Calculated properties

[r²SCAN] Ni2CuAl2 (space group C2/c): mean net atomic charge of Ni from Bader analysis = -1.35 e, mean net atomic charge of Cu from Bader analysis = -0.80 e, mean net atomic charge of Al from Bader analysis = 1.75 e
[r2SCAN+rVV10] zinc indium fluoride Zn2InF8 (space group P-1, #2): mean net atomic charge of Zn from Bader analysis = 1.65 e, mean net atomic charge of In from Bader analysis = 2.22 e, mean net atomic charge of F from Bader analysis = -0.69 e
[r²SCAN] FeRh3Zn2 intermetallic (space group P4/mmm, #123): mean net atomic charge of Fe from Bader analysis = 0.75 e, mean net atomic charge of Rh from Bader analysis = -0.54 e, mean net atomic charge of Zn from Bader analysis = 0.44 e
[r2SCAN+rVV10] TcH3C2O2Cl2 (space group P-1, #2): mean net atomic charge of Tc from Bader analysis = 1.50 e, mean net atomic charge of H from Bader analysis = 0.09 e, mean net atomic charge of C from Bader analysis = 0.79 e, mean net atomic charge of O from Bader analysis = -1.18 e, mean net atomic charge of Cl from Bader analysis = -0.49 e
[r2SCAN+rVV10] Pb6S5 (space group C2/m): mean net atomic charge of Pb from Bader analysis = 0.86 e, mean net atomic charge of S from Bader analysis = -1.04 e
[r²SCAN] BaSrCa2Ni intermetallic (space group P4/mmm, #123): mean net atomic charge of Ba from Bader analysis = 0.73 e, mean net atomic charge of Sr from Bader analysis = 0.10 e, mean net atomic charge of Ca from Bader analysis = 0.86 e, mean net atomic charge of Ni from Bader analysis = -2.55 e
[r²SCAN] magnesium manganese boride MgMnB4 (space group Cmmm, #65): mean net atomic charge of Mg from Bader analysis = 1.72 e, mean net atomic charge of Mn from Bader analysis = 0.72 e, mean net atomic charge of B from Bader analysis = -0.61 e
[r²SCAN] La3Ir3Ga intermetallic (space group Cmcm, #63): mean net atomic charge of La from Bader analysis = 1.39 e, mean net atomic charge of Ir from Bader analysis = -1.46 e, mean net atomic charge of Ga from Bader analysis = 0.21 e
[r2SCAN+rVV10] calcium tin iodide CaSn3I8 (space group R-3m, #166): mean net atomic charge of Ca from Bader analysis = 1.52 e, mean net atomic charge of Sn from Bader analysis = 0.96 e, mean net atomic charge of I from Bader analysis = -0.55 e
[r²SCAN] strontium silver oxide SrAg2O3 (space group Pmmn, #59): mean net atomic charge of Ag from Bader analysis = 0.84 e, mean net atomic charge of Sr from Bader analysis = 1.61 e, mean net atomic charge of O from Bader analysis = -1.10 e
[r²SCAN] Rh3PtGa4 intermetallic (space group I4/mmm, #139): mean net atomic charge of Rh from Bader analysis = -0.62 e, mean net atomic charge of Pt from Bader analysis = -0.98 e, mean net atomic charge of Ga from Bader analysis = 0.71 e
[r²SCAN] CaAu2Sn intermetallic (space group P63/mmc, #194): mean net atomic charge of Ca from Bader analysis = 1.45 e, mean net atomic charge of Au from Bader analysis = -0.89 e, mean net atomic charge of Sn from Bader analysis = 0.33 e
[r²SCAN] MgIrAuZn intermetallic (space group Pmmm, #47): mean net atomic charge of Mg from Bader analysis = 1.63 e, mean net atomic charge of Ir from Bader analysis = -1.10 e, mean net atomic charge of Au from Bader analysis = -0.96 e, mean net atomic charge of Zn from Bader analysis = 0.43 e
[r²SCAN] Tl3Pb4 (space group I4/mmm): mean net atomic charge of Tl from Bader analysis = 0.01 e, mean net atomic charge of Pb from Bader analysis = -0.01 e
[r²SCAN] strontium thorium plutonium nitride Sr4Th3PuN8 (space group R-3m, #166): mean net atomic charge of Sr from Bader analysis = 1.44 e, mean net atomic charge of Th from Bader analysis = 2.33 e, mean net atomic charge of Pu from Bader analysis = 2.03 e, mean net atomic charge of N from Bader analysis = -1.85 e
[r²SCAN] Y3AuIn2 (space group P4/mmm): mean net atomic charge of Y from Bader analysis = 1.54 e, mean net atomic charge of Au from Bader analysis = -1.81 e, mean net atomic charge of In from Bader analysis = -1.40 e
[r²SCAN] LaScPt2Ga2 (space group P-3m1): mean net atomic charge of La from Bader analysis = 1.63 e, mean net atomic charge of Sc from Bader analysis = 1.62 e, mean net atomic charge of Pt from Bader analysis = -1.69 e, mean net atomic charge of Ga from Bader analysis = 0.06 e
[r²SCAN] gadolinium palladium silicide Gd2PdSi3 (space group P6/mmm, #191): mean net atomic charge of Gd from Bader analysis = 1.59 e, mean net atomic charge of Pd from Bader analysis = -1.33 e, mean net atomic charge of Si from Bader analysis = -0.61 e
[r²SCAN] strontium peroxide (space group P42/mnm, #136): mean net atomic charge of Sr from Bader analysis = 1.64 e, mean net atomic charge of O from Bader analysis = -0.82 e
[r²SCAN] MgPd6Ag3 (space group P21/m): mean net atomic charge of Mg from Bader analysis = 1.60 e, mean net atomic charge of Pd from Bader analysis = -0.33 e, mean net atomic charge of Ag from Bader analysis = 0.13 e
[r²SCAN] LaAu2Al (space group R-3m): mean net atomic charge of La from Bader analysis = 1.69 e, mean net atomic charge of Au from Bader analysis = -1.63 e, mean net atomic charge of Al from Bader analysis = 1.58 e
[r²SCAN] barium iridium silicide Ba2IrSi (space group P-3m1, #164): mean net atomic charge of Ba from Bader analysis = 1.16 e, mean net atomic charge of Ir from Bader analysis = -2.13 e, mean net atomic charge of Si from Bader analysis = -0.18 e
[r²SCAN] MnFeCrSe4 (space group P4122): mean net atomic charge of Mn from Bader analysis = 1.13 e, mean net atomic charge of Fe from Bader analysis = 1.18 e, mean net atomic charge of Cr from Bader analysis = 1.27 e, mean net atomic charge of Se from Bader analysis = -0.90 e
[r²SCAN] SrPdSn intermetallic (space group Pnma, #62): mean net atomic charge of Sr from Bader analysis = 1.34 e, mean net atomic charge of Pd from Bader analysis = -1.09 e, mean net atomic charge of Sn from Bader analysis = -0.26 e